Computed values

C12H12ClN3O5 (P-1) by r²SCAN + spin-orbit coupling -> valence-band spin splitting 0.00 meV, coefficient α of the SOC-induced valence-band spin splitting 0.00 eV Å, conduction band spin-splitting energy 0.00 meV, conduction-band spin-splitting constant α 0.00 eV Å
alumotantite (AlTaO<sub>4</sub>) by r²SCAN + spin-orbit coupling -> valence-band spin splitting 0.00 meV, coefficient α of the SOC-induced valence-band spin splitting 0.00 eV Å, conduction band spin-splitting energy 0.00 meV, conduction-band spin-splitting constant α 0.00 eV Å
C<sub>12</sub>H<sub>10</sub>Cd<sub>2</sub>N<sub>16</sub> (P-1) by r²SCAN + spin-orbit coupling -> valence-band spin splitting 0.00 meV, coefficient α of the SOC-induced valence-band spin splitting 0.00 eV Å, conduction band spin-splitting energy 0.00 meV, conduction-band spin-splitting constant α 0.00 eV Å
TlSe-type TlInS2 (I4/mcm) by r²SCAN + spin-orbit coupling -> valence-band spin splitting 0.00 meV, coefficient α of the SOC-induced valence-band spin splitting 0.00 eV Å, conduction band spin-splitting energy 0.00 meV, conduction-band spin-splitting constant α 0.00 eV Å
BaCa<sub>3</sub>Te<sub>4</sub> (P6<sub>3</sub>/mmc) by r²SCAN + spin-orbit coupling -> valence-band spin splitting 0.00 meV, coefficient α of the SOC-induced valence-band spin splitting 0.00 eV Å, conduction band spin-splitting energy 0.00 meV, conduction-band spin-splitting constant α 0.00 eV Å
CsScH2As2O8 (P-1, #2) by r²SCAN + spin-orbit coupling -> valence-band spin splitting 0.00 meV, coefficient α of the SOC-induced valence-band spin splitting 0.00 eV Å, conduction band spin-splitting energy 0.00 meV, conduction-band spin-splitting constant α 0.00 eV Å
Ba<sub>3</sub>GeP<sub>4</sub> (Pnma) by r²SCAN + spin-orbit coupling -> valence-band spin splitting 0.00 meV, coefficient α of the SOC-induced valence-band spin splitting 0.00 eV Å, conduction band spin-splitting energy 0.00 meV, conduction-band spin-splitting constant α 0.00 eV Å
C<sub>13</sub>H<sub>17</sub>ClN<sub>2</sub>O<sub>3</sub>S (P-1) by r²SCAN + spin-orbit coupling -> valence-band spin splitting 0.00 meV, coefficient α of the SOC-induced valence-band spin splitting 0.00 eV Å, conduction band spin-splitting energy 0.00 meV, conduction-band spin-splitting constant α 0.00 eV Å
Na<sub>4</sub>Tl<sub>3</sub>InO<sub>8</sub> (R-3m) by r²SCAN + spin-orbit coupling -> valence-band spin splitting 0.00 meV, coefficient α of the SOC-induced valence-band spin splitting 0.00 eV Å, conduction band spin-splitting energy 0.00 meV, conduction-band spin-splitting constant α 0.00 eV Å
Rb<sub>2</sub>SrZn<sub>2</sub>O<sub>4</sub> (C2/m) by r²SCAN + spin-orbit coupling -> valence-band spin splitting 0.00 meV, coefficient α of the SOC-induced valence-band spin splitting 0.00 eV Å, conduction band spin-splitting energy 0.00 meV, conduction-band spin-splitting constant α 0.00 eV Å
KAlTi<sub>2</sub>O<sub>6</sub> (C2/c) by r²SCAN + spin-orbit coupling -> valence-band spin splitting 0.00 meV, coefficient α of the SOC-induced valence-band spin splitting 0.00 eV Å, conduction band spin-splitting energy 0.00 meV, conduction-band spin-splitting constant α 0.00 eV Å
RbKZn<sub>2</sub>AsP (P3m1) by r²SCAN + spin-orbit coupling -> valence-band spin splitting 0.00 meV, conduction band spin-splitting energy 0.00 meV
C<sub>4</sub>H<sub>5</sub>O<sub>3</sub>F<sub>3</sub> (P-1) by r²SCAN + spin-orbit coupling -> valence-band spin splitting 0.00 meV, coefficient α of the SOC-induced valence-band spin splitting 0.00 eV Å, conduction band spin-splitting energy 0.00 meV, conduction-band spin-splitting constant α 0.00 eV Å
ScPaS4 (#12) by r²SCAN + spin-orbit coupling -> valence-band spin splitting 0.00 meV, coefficient α of the SOC-induced valence-band spin splitting 0.00 eV Å, conduction band spin-splitting energy 0.00 meV, conduction-band spin-splitting constant α 0.00 eV Å
Hg3CdCl8 (R-3m) by r²SCAN + spin-orbit coupling -> valence-band spin splitting 0.00 meV, coefficient α of the SOC-induced valence-band spin splitting 0.00 eV Å, conduction band spin-splitting energy 0.00 meV, conduction-band spin-splitting constant α 0.00 eV Å
C16H15N3O3S (P-1) by r²SCAN + spin-orbit coupling -> valence-band spin splitting 0.00 meV, coefficient α of the SOC-induced valence-band spin splitting 0.00 eV Å, conduction band spin-splitting energy 0.00 meV, conduction-band spin-splitting constant α 0.00 eV Å